DFT results

SnPb₂O₄ [P1] (+4.5% equibiaxial strain in (001), other strain components zero) was studied in PBE0, where its calculated Eg (direct) equals 3.400 eV.
cesium niobate [R3m] (at the lattice parameters of TlNbO₃) was studied in r²SCAN (remark: without LO-TO splitting), where its highest Γ-point phonon frequency equals 607 cm⁻¹.
Ba₂SrCaCd [P4/mmm] was studied in r²SCAN, where its ρλ along the c-axis equals 25.37 10⁻¹⁶ Ω m².
Cd3Ag3Al2 [P-62m] was studied in GGA-PBEsol, where its DOS near EF (about ±0.2 eV) equals 0.282 states/eV per atom.